First-principles data

Q: What does PBEsol + Boltzmann transport with a constant mean free path give for Zn₄NaSb₃ [P6₃/mmc, #194] (r2SCAN-optimized geometry) (remark: the same calculation in r2SCAN missed its lab check; its Fermi surface is small, so slight doping could change this greatly; it has a gap, or nearly one, in some functional, so may be no metal; the mean Hall coefficient's sign depends on the scattering that is assumed; may not be converged; so anisotropic that a polycrystal's value can lie far from the mean)?
A: The apparent carrier concentration from the magnitude of the mean Hall coefficient at 295 K is 0.0422 ×10²² cm⁻³ and the Hall mobility per nanometre of carrier mean free path (T = 295 K) is 5.37 cm2/V·s.

Task: estimate the r2SCAN result for Nb-terminated A15 Nb3Al(110) with a flat, clean surface (termination with the outermost layer 0.92 Å above the (Al) layer beneath it, primitive surface unit cell) (remark: not checked against measurements).
Answer: electron band-switching probability on reflection 0.46

Q: What does ωB97M-V//ωB97X-D3(BJ) give for gaseous MoH(CO)2 (name: dicarbonylhydridomolybdenum) (remark: a ground state's spin is unsure)?
A: The Mo-centred 4d character of the orbital holding the additional electron in the structurally relaxed anion is 59 %, the O-centred 2p character of the orbital holding the additional electron in the structurally relaxed anion is 21 %, the C-centred 2p character of the orbital holding the additional electron in the structurally relaxed anion is 17 % and the r_rms of the extra electron's orbital in the relaxed anion is 1.7 Å.

Task: estimate the r²SCAN-D4//ωB97X-D3(BJ) result for Cl⁻ production by DEA to gas-phase BCl(OH₂) with B(OH₂) as the neutral fragment (remark: not checked against measurements).
Answer: 0 K thermochemical threshold energy 1.43 eV

Q: What does B2GP-PLYP-D3(BJ)//ωB97X-D3(BJ) give for gaseous RuH(CO) (name: carbonylhydridoruthenium) (remark: not checked against measurements)?
A: The ionization energy without geometry relaxation is 8.26 eV, the IE_ad is 8.15 eV and the VEA is 0.70 eV.

Task: estimate the HSE06 on r²SCAN+rVV10 geometries result for polar orthorhombic (Pca21) ZrO₂ with Ti on 6.25% of the cation sites ((111) thin film, in-plane biaxial strain -2%, one Zr₃₀Ti₂O₆₄ quasirandom supercell, homogeneous ferroelectric switching along the Pbcm path in which O²⁻ penetrates the cation planes).
Answer: calculated energy gap (at the transition state) 4.84 eV

Task: estimate the PBEsol on rescaled r²SCAN geometries result for a free-standing 1.81 nm thick (110) film of MoSi2 [I4/mmm] (8 atomic layers, with 5.6 F atoms/nm² adsorbed in an ordered layer on the top face, 300 K, current along [1-1-1]) (remark: not checked against measurements).
Answer: ballistic Landauer conductance per unit width at μ − E_F = -0.2 eV 8.36 G₀/nm, ballistic Landauer conductance per unit width at μ − E_F = -0.1 eV 7.17 G₀/nm, ballistic Landauer conductance per unit width at μ − E_F = +0.1 eV 5.48 G₀/nm and ballistic Landauer conductance per unit width at μ − E_F = +0.2 eV 5.75 G₀/nm

Task: estimate the r2SCAN result for an O atom (bonded to 3 Ga; 2.99 Å from the defect) at an O vacancy holding two H (charge +2; as one H on metal and a hydroxyl; the missing O was bonded to 1 In, 1 Ga and 1 Zn; nearest metals Ga at 1.8 Å, In at 2.4 Å, Zn at 2.5 Å, Zn at 3.0 Å and Ga at 3.6 Å) in InGaZnO₄ with an amorphous structure (remark: not checked against measurements; a learned potential made the glass; without the cell's charged background, about 0.2 eV higher per unit of positive charge; with the core hole its sign may differ).
Answer: O 1s binding energy shift without final-state effects, relative to the O average in the defect-free film 0.77 eV and initial-state O 1s core-level binding energy shift relative to the same atom in the defect-free structure 0.03 eV

Task: estimate the r2SCAN result for the V_O defect in monoclinic ZrO₂ (O site (4 × Zr, 2.15–2.27 Å), q = 0) (remark: the vacancy's electrons may be shared out unevenly).
Answer: average partial charge from Bader analysis of 2 oxygen atoms 3.7 Å away from the defect center -1.36 e

Q: What does rev-vdW-DF2 give for hexafluorobutadiene adsorbed on bare W(110) (not dissociated, surface concentration 0.88E14 cm-2) (remark: at best metastable, as a reacted form is lower in r2SCAN+rVV10)?
A: The length of the shortest adsorbate-to-surface C-W bond is 2.19 Å.

Task: estimate the scalar-relativistic CCSD(T) result for the Na + Rh system (two neutral atoms in free space) (lowest-energy state found, zero impact parameter, as a function of c.m. collision energy) (remark: not checked against measurements).
Answer: distance of closest approach at 1 eV 1.889 Å, distance of closest approach at 3 eV 1.720 Å, distance of closest approach at 10 eV 1.451 Å, distance of closest approach at 30 eV 1.213 Å, distance of closest approach at 100 eV 0.954 Å and distance of closest approach at 300 eV 0.713 Å

Task: estimate the one-shot HSE06 on r²SCAN+rVV10 orbitals and geometries result for a free-standing (101)-oriented anatase TiO₂ film (I41/amd, 5 cation layers thick) (bare surfaces) (remark: not checked against measurements; the k-mesh can miss a band edge).
Answer: ionisation energy (mean of both faces) 8.40 eV

Task: estimate the BEEF-vdW on rescaled rev-vdW-DF2 geometries result for Si-terminated NiSi₂(111) with one Ni atom 3.8 Å below the surface replaced by Mg (remark: the same calculation in rev-vdW-DF2 missed its lab check on pure metals; metastable, as a structure with a displaced host atom lies lower).
Answer: ΔE for host + Mg(s) → host with Mg replacing one Ni + Ni(s, ferromagnetic) 3.62 eV

Task: estimate the RPBE//rev-vdW-DF2 result for the reaction BHBr* → BH* + Br* on Mo(110) (remark: not checked against measurements).
Answer: ΔE of reaction with adsorbates at infinite separation -0.79 eV

Task: estimate the r²SCAN+rVV10 result for the reaction [CH3S]* + HfCp(NMe2)3 → NMe2* + [CH3S]Hf(C5H5)(NMe2)2 (HfCp(NMe2)3 = (cyclopentadienyl)tris(dimethylamido)hafnium) at a full inhibitor layer of methanethiol (bound by MeSH + OH* → CH3S* + H2O; 3.3 per nm²) on amorphous HfO2 with 6.7 OH per nm² (1.19 nm² cell) (remark: not checked against measurements; one patch of a glass that a learned potential made).
Answer: reaction energy from the separated reactants to the adsorbed products -0.91 eV and energy of the separated products relative to the separated reactants -0.11 eV

Q: What does ωB97M-V//ωB97X-D3(BJ) give for the gas-phase dissociation RhCp(CO)(py) → Rh(CO)(py) + Cp (py: pyridine) (remark: not checked against measurements)?
A: The bond strength (BDE, 0 K) is 2.97 eV.